Calculated properties

According to DFT-PBEsol, Cu2ScLaO4 [P-3m1, #164] has a formation energy of -2.26 eV per atom.